PdPtCuSn (F-43m) was studied in DFT (r2SCAN), where its reflectance (450 nm) equals 34 %, its reflectance (550 nm) equals 53 %, its reflectance (633 nm) equals 60 % and its reflectance (650 nm) equals 61 %.
Co3RhPd (Cmcm) was studied in hybrid DFT (HSE06), where its calculated band gap equals 0.0 eV.
Co7Al12 (P-1) was studied in DFT (r2SCAN), where its shear modulus equals 101 GPa, its Young's modulus equals 248 GPa, its Poisson ratio equals 0.23, its density equals 5.00 g/cm³, its hydrostatic bulk modulus equals 152 GPa and its universal anisotropy index equals 0.07.
Within DFT (r2SCAN), Ca2MgPd2 (Immm) is found to have a mean Bader charge (Ca) of 1.33 e, a mean Bader charge (Mg) of 1.22 e and a mean Bader charge (Pd) of -1.94 e.
Within r²SCAN+rVV10, Tl2UO2Cl4 (C2/m) is found to have an electron density of states mass of 33 m_e, an effective density of conduction states at 300 K of 4.7e+21 per cm³, a distance to the next conduction band of 0.11 eV, a hole mass of 1.7 m_e, a hole density of states mass of 2.9 m_e and an effective density of valence states at 300 K of 1.3e+20 per cm³.
Within hybrid DFT (HSE06), Co2FeGeO6 (R3) is found to have a sizes of the largest moments within atomic spheres (Fe) of 3.97 μB, a sizes of the largest moments within atomic spheres (Co) of 2.59 μB and a sizes of the largest moments within atomic spheres (O) of 0.14 μB.
Within DFT (r2SCAN), Pu3O8 (Cmcm) is found to have a sizes of spin moments (with spin-orbit coupling, O) of 0.13 μB and a net spin moment (with spin-orbit coupling) of 7.62 μB per formula unit.
Within r²SCAN+rVV10, C14H8O2N2Br2 (P-1) is found to have a quadrupole coupling size (N) of 3.49 MHz, a highest NQR line (N) of 3.03 MHz, a field gradient Vzz (Br) of 71.6 ×10²¹ V/m², a field gradient's asymmetry (Br) of 0.07, a quadrupole coupling size (Br) of 534 MHz and a highest NQR line (Br) of 267 MHz.
Within r²SCAN+U+rVV10 shifted to the HSE06 gap, PbFeBr5 (C2/c) is found to have a calculated onset above band gap of 0.07 eV, an onset of direct absorption at 10 per μm of 2.42 eV, a direct absorption at 589 nm of 3.8 per μm and an efficiency of an ideal solar cell 0.5 μm thick by direct absorption of 26.3 %.
SrMnZrN3 (P2_1/m) was studied in DFT (r2SCAN), where its energy above hull equals 86 meV/atom, its cohesive energy equals 5.34 eV/atom and its density equals 4.95 g/cm³.
Within DFT (r2SCAN), LuZn2 (Imma) is found to have an absorption of a small sphere in water (400 to 700 nm) of 26 μm²/μm³ and an absorption of a small sphere in water (700 to 1350 nm) of 4.6 μm²/μm³.
Within DFT (r2SCAN), Ti4Zn3Ga (Pmmm) is found to have an elastic constant (C44) of 78.9 GPa, an elastic constant (C55) of 111 GPa and an elastic constant (C66) of 112 GPa.
NiRuPt6 (C2/m) was studied in DFT (r2SCAN), where its plasma frequency equals 4.41 eV, its rms Fermi velocity equals 3.18 ×10⁵ m/s, its resistivity times mean free path equals 9.43 ×10⁻¹⁶ Ω m², its lowest plasma frequency equals 4.29 eV, its highest plasma frequency equals 4.47 eV and its resistivity times mean free path along best axis equals 9.14 ×10⁻¹⁶ Ω m².
MgTe (F-43m) was studied in r²SCAN+rVV10, where its mean Bader basin volume (Mg) equals 7.6 Å³ and its mean Bader basin volume (Te) equals 59.2 Å³.
Within DFT (r2SCAN), HfTa2Nb (Immm) is found to have a states at Fermi level with spin-orbit coupling of 1.40 per eV per atom and a cohesive energy with spin-orbit coupling of 6.79 eV/atom.
Within DFT (r2SCAN), Ni8BP2 (C2/m) is found to have a states at the Fermi level of 0.43 per eV per atom.
Within r²SCAN+rVV10, Nb2NiSe4S2 (C2/m) is found to have an absorption of a small sphere in water (400 to 700 nm) of 10 μm²/μm³ and an absorption of a small sphere in water (700 to 1350 nm) of 4.7 μm²/μm³.
Na2BaGeTe4 (I-42m) was studied in r²SCAN+rVV10, where its nearest neighbours (Ge–Te) equals 2.61 Å, its nearest neighbours (Na–Te) equals 3.19 Å and its nearest neighbours (Ba–Te) equals 3.50 Å.
Zr5HgIn4 (P4/mmm) was studied in DFT (r2SCAN), where its reflectance (450 nm) equals 46 %, its reflectance (550 nm) equals 45 %, its reflectance (633 nm) equals 47 % and its reflectance (650 nm) equals 47 %.
Within DFT (r2SCAN), SrCoRuSi2 (I-4m2) is found to have a states at the Fermi level of 0.44 per eV per atom.
La5Cu2Zn (I4/mcm) was studied in DFT (r2SCAN), where its mean Bader basin volume (La) equals 28.0 Å³, its mean Bader basin volume (Cu) equals 25.4 Å³ and its mean Bader basin volume (Zn) equals 31.4 Å³.
SrAu6Si (R-3m) was studied in DFT (r2SCAN), where its unscreened plasma energy of free electrons equals 4.94 eV, its least unscreened plasma energy over polarisations equals 3.82 eV, its plasmonic quality −ε1/ε2 at 633 nm equals 0.20, its sunlight absorbed by an opaque piece equals 38 %, its daylight through a 10 nm film equals 22 % and its width of hyperbolic range equals 0.00 eV.
Within DFT (r2SCAN), Sc3Ag2 (I4/mmm) is found to have a field gradient Vzz (Ag) of -2.46 ×10²¹ V/m² and a field gradient's asymmetry (Ag) of 0.00.
Ti3Rh4In (R-3m) was studied in DFT (r2SCAN), where its wavelength (dip in reflectance) equals 600 nm and its reflectance (dip in reflectance) equals 45 %.